Calculated properties

DFT (r2SCAN) gives Zn6AuPt2 in Immm a L* of 89, a redness (a*) of -1, a CIELAB b* of 7 and a CIE 1976 a,b chroma of 7.
DFT (r2SCAN) gives Ta4BSe5 in C2/m a L* of 74, a redness (a*) of -3, a CIELAB b* of 8 and a CIE 1976 a,b chroma of 9.
DFT (r2SCAN) predicts that AlPdNi6 in P4/mmm has a L* of 85, a redness (a*) of 0.00, a CIELAB b* of 3 and a CIE 1976 a,b chroma of 3.
DFT (r2SCAN) gives ZnRh2YCa in Imm2 a L* of 75, a redness (a*) of 1, a CIELAB b* of 4 and a CIE 1976 a,b chroma of 4.